First-principles data

an O vacancy with added H near the interface of orthorhombic HfO2(100) on amorphous SiO2 (0.3 Å from interface 1, on the orthorhombic HfO2 side) was studied in HSE06 hybrid DFT (remark: one site in one model; the passivant doesn't stay bonded at the defect; its depth differs with its charge; not checked against measurements), where its binding energy (positive if bound) relative to interstitial H 6.4 Å into the amorphous SiO2 (Fermi level at the VBM of orthorhombic HfO2) equals 1.15 eV and its binding energy (positive if bound) relative to interstitial H 6.4 Å into the amorphous SiO2 (Fermi level at mid-gap of orthorhombic HfO2) equals 1.15 eV.